First-principles data

LiAgAl2Sn2Se8 (Imm2) by SevenNet-0 (machine-learned potential) → shear modulus (VRH average) 14.66 GPa, E_VRH 40.08 GPa, Γ-point frequency of the computational cell's topmost phonon branch 344.4 1/cm, AgAlSnSe4–LiAlSnSe4 mixing energy (Imma endmembers as reference) -0.513 meV per atom, ν (Hill average) 0.367, vL (polycrystal) 3.708 km s⁻¹
In5Ga2PSb6 (R3m) by PBEsol → shear modulus (VRH average) 22.91 GPa, E_VRH 59.08 GPa, C11 80.00 GPa, C12 31.87 GPa, C13 26.97 GPa
orthorhombic Nb2C (Pnma, orthorhombic) by PET-OMat-S (machine-learned potential) → shear modulus (VRH average) 97.90 GPa, E_VRH 256.6 GPa, ν (Hill average) 0.311, vL (polycrystal) 6.816 km s⁻¹, transverse wave speed cT in a polycrystalline solid 3.573 km s⁻¹, θD^el 490.4 K [measured: NbC0.5 (alloy, rhombic): Debye temperature 662 K (calorimetric)]
trigonal La3Te2S (P-3m1, trigonal) by SevenNet-0 (machine-learned potential) → shear modulus (VRH average) 17.69 GPa, E_VRH 48.25 GPa, C11 84.82 GPa, C12 40.52 GPa, C13 53.02 GPa, C33 68.88 GPa
monoclinic Na2SiN2 (C2/m, monoclinic) by SevenNet-0 (machine-learned potential) (remark: doubtful) → shear modulus (VRH average) 16.58 GPa, E_VRH 43.53 GPa, ν (Hill average) 0.313, vL (polycrystal) 5.247 km s⁻¹, transverse wave speed cT in a polycrystalline solid 2.738 km s⁻¹, θD^el 367.1 K
orthorhombic CrIr2 (Cmcm, orthorhombic) by PET-OMat-S (machine-learned potential) → shear modulus (VRH average) 167.1 GPa, E_VRH 428.6 GPa, ν (Hill average) 0.282, vL (polycrystal) 5.557 km s⁻¹, transverse wave speed cT in a polycrystalline solid 3.061 km s⁻¹, θD^el 426.1 K
trigonal Co2Pd7Ni5 (P3m1, trigonal) by SevenNet-l3i5 (machine-learned potential) → shear modulus (VRH average) 56.13 GPa, E_VRH 152.2 GPa, C11 262.0 GPa, C12 152.0 GPa, C13 112.8 GPa, C33 301.0 GPa
orthorhombic Cd4SSe2Te (Amm2, orthorhombic) by PBEsol → shear modulus (VRH average) 15.55 GPa, E_VRH 42.36 GPa, ν (Hill average) 0.362, vL (polycrystal) 3.586 km s⁻¹, transverse wave speed cT in a polycrystalline solid 1.668 km s⁻¹, θD^el 183.1 K
W2S2TeSe (Imm2) by PET-MAD-S 1.6+D3(BJ) (machine-learned potential) → shear modulus (VRH average) 31.42 GPa, E_VRH 78.61 GPa, Γ-point frequency of the computational cell's topmost phonon branch 416.4 1/cm, WSSe–WSTe mixing energy (P-6m2 endmembers as reference) -2.429 meV per atom, ν (Hill average) 0.251
Sr3LaPd4As4 (C2/m) by SevenNet-0 (machine-learned potential) → shear modulus (VRH average) 22.63 GPa, E_VRH 61.08 GPa, Γ-point frequency of the computational cell's topmost phonon branch 167.1 1/cm, LaPdAs–SrPdAs mixing energy (P63/mmc endmembers as reference) -0.801 meV per atom, ν (Hill average) 0.349, vL (polycrystal) 3.855 km s⁻¹
Ir3Zn (Imm2) by PET-OMat-S (machine-learned potential) → shear modulus (VRH average) 106.9 GPa, E_VRH 283.4 GPa, ν (Hill average) 0.326, vL (polycrystal) 4.730 km s⁻¹, transverse wave speed cT in a polycrystalline solid 2.404 km s⁻¹, θD^el 329.6 K
orthorhombic YIn2N3 (Immm, orthorhombic) by r2SCAN → shear modulus (VRH average) 100.4 GPa, E_VRH 252.8 GPa, ν (Hill average) 0.260, vL (polycrystal) 6.431 km s⁻¹, transverse wave speed cT in a polycrystalline solid 3.665 km s⁻¹, θD^el 511.1 K